[PBEsol] MoAu₄ (C2/m, monoclinic): shortest distance from Mo to its first shell of neighbours = 2.835 Å, longest distance from Mo to its first shell of neighbours = 2.865 Å
[r2SCAN] Nb2MoAl12 (Cm): shortest distance from Mo to its first shell of neighbours = 2.585 Å, longest distance from Mo to its first shell of neighbours = 2.840 Å